DFT results

Within PET-OMAD-S (machine-learned potential), the (110) surface of NbRu5Si4 (P4/mmm) (6.2 Å film) is found to have a surface energy of 2.14 J/m^2.
Within LDA, a neutral sulfur vacancy defect (site 6 of 7) in ZrSn3S7Se (Pm) (36-atom cell, from the pure elements) (remark: doubtful: it includes the strain energy of another functional's geometry) is found to have an E_f of 1.55 eV.
Sn3Ge2Si7 (Cm) was studied in HSE12s (remark: doubtful: the average over energy may be far from the value at the Fermi level itself, and can even change the other way), where its D(E) averaged from about 0.4 eV below to about 0.4 eV above EF equals 0.046 states/eV per atom.
Within r²SCAN-L, Pb substituting for Al (next to 6 Al, 2 Cu and 6 Ru) in Ru5CuAl6 (C2/m) (1 in 12) (remark: doubtful: it includes the strain energy of another functional's geometry) is found to have a ΔE_sub of 3.19 eV.
the (10-10) Fe7GaAl4 surface (P-3m1) (10.5 Å film) was studied in PBEsol, where its D(E) averaged from about 0.2 eV below to about 0.2 eV above EF equals 0.838 states/eV per atom, its electron spin polarization in an energy window around EF equals -41.40 % and its largest atomic spin magnetic moment equals 2.533 μB.
Within HSE06, the (11-20) Hf6CN2 surface (P-31m) (11.1 Å film) is found to have a theoretical band gap of 0.00 eV.
Within r2SCAN, bromine incorporated on the oxygen sublattice (site 1 of 2) in nickel(II) metaborate (C2/c) (3.12% Br) (remark: not the ground state) is found to have a lattice constant a of 9.414 Å, a lattice parameter b of 5.621 Å, a lattice parameter c of 4.472 Å, an avg. dopant–NN distance (2 neighbors) of 2.010 Å and a volumetric strain based on volume per atom of 5.459 %.
The (100) surface of InGaSb2 (Pmn21) (11.1 Å film) was studied in HSEsol, where its ionization energy equals 4.90 eV.
Within LDA, lead incorporated on the gallium sublattice (site 2 of 4) in 4H-gallium(II) selenide (1 in 24) (remark: doubtful) is found to have a net spin magnetic moment per cell of 0.000 μB and a largest atomic spin magnetic moment of 0.000 μB.
Within r2SCAN, a (110) film of TiRu2Ni3Al4 (about 8 Å thick, with Si for the outermost Al) is found to have a vacuum work function of 4.68 eV.
Li2CdSiTe4 (I-42m) was studied in PBEsol (remark: doubtful), where its electron band mass equals 0.23 m_e.
Within LDA, HfCrN (P4/nmm) is found to have a D(E) averaged from about 0.4 eV below to about 0.4 eV above EF of 0.515 states/eV per atom.
A neutral nickel vacancy defect (site 2 of 3) in TaNi7 (P-6m2) (24-atom cell) was studied in PBEsol, where its D(E) averaged from about 0.4 eV below to about 0.4 eV above EF equals 1.363 states/eV per atom.
Cs4CuNi3As4 (P1) was studied in r2SCAN, where its density ρ equals 4.842 g/cm³, its mean distance to the closest neighbouring atom equals 2.694 Å, its lattice constant a equals 7.206 Å, its lattice parameter b equals 7.910 Å, its lattice parameter c equals 7.914 Å and its average distance from Cu to its 5 nearest neighbors equals 2.407 Å.
Bromine incorporated on the sulfur sublattice in stannite CuZn2GaS4 (12.5% Br) was studied in r2SCAN, where its lattice constant a equals 5.422 Å, its lattice parameter c equals 10.95 Å, its avg. dopant–NN distance (4 neighbors) equals 2.618 Å and its volumetric strain based on volume per atom equals 5.401 %.
Within PBEsol, Mg3La3Cu3As5P (P31m) is found to have an electron band mass of 0.44 m_e.